Simulation summary

When ordered Cd$_{0.75}$Hg$_{0.25}$Se [Pm, monoclinic] is calculated with B3LYP, the theoretical bandgap is 1.18 eV.